First-principles data

Q: What does r2SCAN meta-GGA give for As on O's site in α-quartz SiO2 (P3221) (charge +1) (remark: such values missed their lab check; the ground state's spin is unsure)?
A: The defect-induced change in the 1s binding energy of one oxygen atom 3.1 Å from the center of the defect (initial-state model, relative to the perfect crystal) is 1.18 eV, the defect-induced change in the 1s binding energy of one oxygen atom 3.2 Å from the center of the defect (initial-state model, relative to the perfect crystal) is 1.17 eV, the initial-state O 1s ΔBE referenced to the defect-free host (1 atom, distance to defect center 3.3 Å, algebraic minimum over 2 nonequivalent sites at that distance) is 0.99 eV, the initial-state ΔEB(O 1s) w.r.t. perfect crystal (one atom at r = 3.3 Å from defect center, higher-valued of 2 site types at this r) is 1.06 eV and the defect-induced change in the 1s binding energy of one oxygen atom 3.5 Å from the center of the defect (initial-state model, relative to the perfect crystal) is 1.06 eV.

Q: What does r2SCAN meta-GGA give for a nearest-neighbor C_O–V_O pair in alpha-Al2O3 (R-3c) (defect charge of +2) (remark: such values missed their lab check)?
A: The initial-state ΔEB(O 1s) w.r.t. perfect crystal (one atom at r = 3.5 Å from defect center, higher-valued of 2 site types at this r) is 1.16 eV and the defect-induced change in the 1s binding energy of one oxygen atom 3.8 Å from the center of the defect (initial-state model, relative to the perfect crystal) is 1.14 eV.

Task: estimate the r2SCAN meta-GGA result for a nearest-neighbor Al_Hf–Al_Hf pair in monoclinic HfO2 (P2_1/c) (defect charge of -2) (remark: such values missed their lab check).
Answer: defect-induced change in the 1s binding energy of one oxygen atom 1.2 Å from the center of the defect (initial-state model, relative to the perfect crystal) -1.07 eV, defect-induced change in the 1s binding energy of one oxygen atom 2.0 Å from the center of the defect (initial-state model, relative to the perfect crystal) -0.65 eV, defect-induced change in the 1s binding energy of one oxygen atom 2.1 Å from the center of the defect (initial-state model, relative to the perfect crystal) -0.60 eV, defect-induced change in the 1s binding energy of one oxygen atom 2.3 Å from the center of the defect (initial-state model, relative to the perfect crystal) -0.57 eV, defect-induced change in the 1s binding energy of one oxygen atom 2.7 Å from the center of the defect (initial-state model, relative to the perfect crystal) -0.69 eV and initial-state EB(defective) − EB(pristine) for O 1s, averaged over 2 atoms 2.8 Å from the defect center -0.61 eV

Q: What does r2SCAN meta-GGA give for Sn_Zr in monoclinic ZrO2 (P2_1/c) (defect charge of -2) (remark: such values missed their lab check)?
A: The defect-induced change in the 1s binding energy of one oxygen atom 3.6 Å from the center of the defect (initial-state model, relative to the perfect crystal) is -0.25 eV, the defect-induced change in the 1s binding energy of one oxygen atom 4.4 Å from the center of the defect (initial-state model, relative to the perfect crystal) is -0.49 eV and the defect-induced change in the 1s binding energy of one oxygen atom 4.5 Å from the center of the defect (initial-state model, relative to the perfect crystal) is -0.47 eV.

Task: estimate the r2SCAN meta-GGA result for a nearest-neighbor V_O–H_i pair in ordered Hf0.5Zr0.5O2 (Pc) (polar orthorhombic phase, alternating Hf/Zr (001) layers, charge state -1, O site coordinated by 2 Hf (2.13–2.25 Å) and 2 Zr (2.13–2.26 Å)) (remark: such values missed their lab check).
Answer: defect-induced change in the 1s binding energy of one oxygen atom 4.2 Å from the center of the defect (initial-state model, relative to the perfect crystal) -0.32 eV

Task: estimate the r2SCAN meta-GGA result for As_Ga in β-Ga2O3 (defect charge +2, Ga site with CN = 4, host d(Ga–O) = 1.84–1.87 Å) (remark: such values missed their lab check).
Answer: initial-state O 1s ΔBE referenced to the defect-free host (1 atom, distance to defect center 1.7 Å, algebraic minimum over 2 nonequivalent sites at that distance) 1.77 eV, oxygen 1s initial-state chemical shift in binding energy, referenced to the perfect lattice and averaged over the 3 atoms in the higher-valued of 2 distinct sets lying 1.7 Å from the centre of the defect 2.19 eV, oxygen 1s initial-state chemical shift in binding energy, referenced to the perfect lattice and averaged over the 2 atoms in the lower-valued of 2 distinct sets lying 3.3 Å from the centre of the defect 0.59 eV, initial-state ΔEB(O 1s) w.r.t. perfect crystal (one atom at r = 3.3 Å from defect center, higher-valued of 2 site types at this r) 0.73 eV and initial-state EB(defective) − EB(pristine) for O 1s, averaged over 3 atoms 3.4 Å from the defect center 0.68 eV

Q: What does r2SCAN meta-GGA give for a nearest-neighbor Hf_In–V_Zn pair in InGaZnO4 (P2/m) (Ga/Zn row ordering, q = -1, In site with 6 In–O bonds of 2.17–2.23 Å) (remark: such values missed their lab check)?
A: The oxygen 1s initial-state core-level shift (CLS) in binding energy with respect to the pristine crystal, for the one atom with the highest value among 3 inequivalent types 3.1 Å from the center of the defect is -0.48 eV, the defect-induced change in the 1s binding energy of one oxygen atom 3.2 Å from the center of the defect (initial-state model, relative to the perfect crystal) is -0.50 eV, the defect-induced change in the 1s binding energy of one oxygen atom 3.7 Å from the center of the defect (initial-state model, relative to the perfect crystal) is -0.67 eV, the defect-induced change in the 1s binding energy of one oxygen atom 3.8 Å from the center of the defect (initial-state model, relative to the perfect crystal) is -0.33 eV and the defect-induced change in the 1s binding energy of one oxygen atom 4.9 Å from the center of the defect (initial-state model, relative to the perfect crystal) is -0.57 eV.